Calculated properties

With r²SCAN+SOC, we obtain for a two-dimensional crystal of MoReSe4 a density of states within about 0.2 eV of the Fermi level of 0.516 states/eV per atom.
With MACE-MPA-0 (machine-learned potential), we obtain for Ga4Al2AsSb5 [C2] (-0.5% isotropic strain within the (001) plane) a volume of 28.5 Å³ per atom.
With HSEsol, we obtain for WOS [P4/nmm] a computed band gap of 0.00 eV.
Calculations on PdPt2Sb2 [R-3m] with r2SCAN meta-GGA yield a formation energy of -0.43 eV per atom.
With PET-MAD-S 1.6 (machine-learned potential), we obtain for MgZr2Mo [P4/mmm] a lowest optical phonon at the zone centre (negative if imaginary) of 94.79 cm⁻¹.
With PET-MAD-S 1.6 (machine-learned potential), we obtain for PtAuAg2 [R-3m] a volume of 16.8 Å³ per atom.
Calculations on WAg7 [I4/mmm] with PET-OMat-S (machine-learned potential) yield a formation energy of 0.42 eV per atom.
Calculations on LiHfCoGe [F-43m] with HSE06 hybrid DFT yield a computed smallest direct gap of 2.471 eV, a hole mass (harmonic mean over directions) of 0.977 m_e, a shear modulus (Hill average) of 96.82 GPa, a Young's modulus (Hill average) of 240.7 GPa, an elastic constant C11 of 257.9 GPa and an elastic constant C12 of 105.3 GPa.